Calculated properties

compound	symmetry	method	result
Zn₂In₂Se₅	R3m	r2SCAN+rVV10	band centre from the valence band top (filled shells, Se 4p) -3.19 eV
Chevrel phase HoMo₆S₈	-	r2SCAN	electrons per atom (filled shells, Ho 5d) 1.7; electrons per atom (filled shells, Mo 4d) 5.2; band centre from the Fermi level (filled shells, Mo 4d) -2.65 eV; electrons per atom (filled shells, S 3p) 4.5; band centre from the Fermi level (filled shells, S 3p) -3.96 eV
Fe₅Pt	Cmmm	r2SCAN	wavelength (dip in reflectance) 390 nm; reflectance (dip in reflectance) 49 %
LiIn₂VCl₅	Cmc2₁	r2SCAN+U+rVV10	electron density of states mass 1.6 m_e; effective density of conduction states at 300 K 5.1e+19 per cm³; distance to the next conduction band of its spin 0.24 eV; distance to the conduction bottom of the other spin 0.00 eV; hole mass 2.5 m_e; hole density of states mass 1.7 m_e